Computed values

compound; space group; case; theory; remark; result
Pb2CGe; #160; -; PBEsol; -; "density of states within about 0.2 eV of the Fermi level 0.258 states/eV per atom; mean Fermi velocity 5.714 10⁵ m/s"
CoMnP2(010); #31; 10.2 Å film; PBEsol; doubtful; density of states within about 0.2 eV of the Fermi level 0.852 states/eV per atom
ordered Ta0.5Nb0.5C(10-10); #164; 16.2 Å film; PBE; doubtful; density of states within about 0.2 eV of the Fermi level 0.434 states/eV per atom
CoB4; Pnnm; (010) surface, 8.0 Å film; PBEsol; -; density of states within about 0.2 eV of the Fermi level 0.332 states/eV per atom
ordered Ta0.8Nb0.2C; -; (100) slab, about 9 Å thick ({211} on the underlying cubic axes); optB86b-vdW; -; density of states within about 0.2 eV of the Fermi level 0.322 states/eV per atom
2H-lanthanum dibromide; #194; nanosheet, 1 layer; LDA; -; density of states within about 0.2 eV of the Fermi level 1.466 states/eV per atom
TaW6; #12; -; r²SCAN; -; density of states within about 0.2 eV of the Fermi level 0.365 states/eV per atom
Mo (molybdenum); -; (111) surface plane, 6.4 Å film; revPBE; -; density of states within about 0.2 eV of the Fermi level 1.079 states/eV per atom
Zr2AlN MAX phase(10-10); -; 14.0 Å film; AM05; -; density of states within about 0.2 eV of the Fermi level 0.582 states/eV per atom
Co2ZrSi2(100); #139; 3.7 Å film; vdW-DF2; -; density of states within about 0.2 eV of the Fermi level 0.888 states/eV per atom
full-Heusler VMn2Si(110); -; 7.9 Å film; PBEsol; doubtful; "density of states within about 0.2 eV of the Fermi level 0.706 states/eV per atom; spin polarisation near the Fermi level -26.51 %; largest spin moment on one atom 1.732 μB"
rock-salt HfN; Fm-3m; -; LDA; -; "density of states within about 0.2 eV of the Fermi level 0.301 states/eV per atom; mean Fermi velocity 11.00 10⁵ m/s"
ordered Hf0.5Ti0.5C(11-20); #166; 7.8 Å film; LDA; -; density of states within about 0.2 eV of the Fermi level 0.388 states/eV per atom
ordered PdGe0.5Si0.5(100); #51; 4.9 Å film; PBEsol; -; density of states within about 0.2 eV of the Fermi level 0.205 states/eV per atom
hexagonal close-packed iridium(0001); -; 6.7 Å film; PBE; -; density of states within about 0.2 eV of the Fermi level 1.631 states/eV per atom
NbPS; Immm; -; PBE; -; density of states within about 0.2 eV of the Fermi level 0.587 states/eV per atom
ZrTaSnS6; #8; -; LDA; -; density of states within about 0.2 eV of the Fermi level 0.246 states/eV per atom
Ni3Sn4(001); #12; 10.0 Å film; LDA; -; density of states within about 0.2 eV of the Fermi level 0.606 states/eV per atom
MoP2 (molybdenum diphosphide); #36; (010) surface plane, 11.1 Å film; PBE; -; density of states within about 0.2 eV of the Fermi level 0.243 states/eV per atom
Cu3Sn(0001); #194; 6.3 Å film; PBEsol; doubtful: the k-mesh, or the interpolation on it, may be too coarse; density of states within about 0.2 eV of the Fermi level 0.391 states/eV per atom
dhcp Al; P63/mmc; (0001) surface, 16.5 Å film; PBE; -; density of states within about 0.2 eV of the Fermi level 0.427 states/eV per atom
PdIn2; -; (010) slab, about 7 Å thick ({100} on the underlying tetragonal axes), with Ga for the outermost In; PBEsol; doubtful; density of states within about 0.2 eV of the Fermi level 0.381 states/eV per atom
PtBi2 (platinum dibismuthide); #139; -; PBEsol; -; "density of states within about 0.2 eV of the Fermi level 0.436 states/eV per atom; mean Fermi velocity 7.590 10⁵ m/s"
InBP2; #160; -; r2SCAN+rVV10; -; density of states within about 0.2 eV of the Fermi level 0.051 states/eV per atom